With r²SCAN+rVV10, we obtain for a bismuth dopant on a silicon site (Bi_Si) in chalcopyrite magnesium silicon phosphide (space group No. 122) (1 out of 10) a total spin magnetic moment of the cell of 1 Bohr magnetons and a highest spin moment of any atom of 0.113 Bohr magnetons.
Calculations on the SnGe4S2Te3(11-20) surface (space group No. 160) (6.1 Å thick film) with SOGGA (remark: doubtful: it includes the strain energy of another functional's geometry) yield a surface energy γ of 0.42 J/m2.
With r²SCAN+D3(BJ)-ATM, we obtain for a hafnium dopant on a scandium site (Hf_Sc) (site 3 of 3) in Sc2Se3 (scandium(III) selenide) (space group No. 148) (1 out of 16) (remark: doubtful: the moment doesn't fit the electron count, so bands are partly filled on this k-mesh) a total spin magnetic moment of the cell of 0.505 Bohr magnetons and a highest spin moment of any atom of 0.075 Bohr magnetons.
Calculations on the RbCa2Cl5(100) surface (space group No. 71) (4.2 Å thick film) with DFT-PBEsol yield a surface energy γ of 0.18 J/m2.